Within HSE06 hybrid DFT, the scrutinyite-type O2Sn(110) surface (3.7 Å film) is found to have a surface energy γ of 1.17 J/m².

Within DFT (PBEsol), TiNb2Mn3 (P4/mmm) (remark: without LO-TO splitting) is found to have a highest phonon wavenumber at q = 0 (without LO–TO splitting) of 331 1/cm.